We ran r²SCAN+rVV10 on KBeInCl4 in P21/m and found that its mean Bader atomic volume of potassium is 20.3 Å^3, its mean Bader atomic volume of beryllium is 1.8 Å^3, its mean Bader atomic volume of indium is 30.6 Å^3 and its mean Bader atomic volume of chlorine is 31.3 Å^3. We ran r2SCAN on CuAsP in P21/c and found that its mean Bader atomic volume of copper is 14.4 Å^3, its mean Bader atomic volume of arsenic is 20.7 Å^3 and its mean Bader atomic volume of phosphorus is 18.2 Å^3.